* Sr3NbAl2O9 (P-3m1), La substituting for Sr (site 2 of 2), 16.7% La: MS-B86bl density of electronic states g(E) within roughly 0.4 eV on either side of the Fermi level 0.277 states/eV per atom